* monoclinic Fe<sub>2</sub>YNaO<sub>4</sub> in C2/m: r²SCAN+U maximum magnetic moment on an individual atom 3.29 μ_B, μ<sub>0M</sub> 0.00 T, energy gain of the FM state over the most stable alternative spin configuration -51 meV per magnetic atom
* hexagonal NiY<sub>6</sub>Te<sub>2</sub> in P-62m: DFT-PBE maximum magnetic moment on an individual atom 0.08 μ_B, μ<sub>0M</sub> 0.05 T, Fermi-level spin polarization magnitude 17 %, energy gain of the FM state over the most stable alternative spin configuration 2 meV per magnetic atom
* NaCoPO4 in Aem2: DFT-PBE maximum magnetic moment on an individual atom 2.35 μ_B, μ<sub>0M</sub> 0.00 T, energy gain of the FM state over the most stable alternative spin configuration -22 meV per magnetic atom
* cubic Fe<sub>5</sub>Ti<sub>4</sub>Sb<sub>4</sub> in P-43m: DFT-PBE maximum magnetic moment on an individual atom 0.28 μ_B, μ<sub>0M</sub> 0.07 T, Fermi-level spin polarization magnitude 4 %, energy gain of the FM state over the most stable alternative spin configuration 1 meV per magnetic atom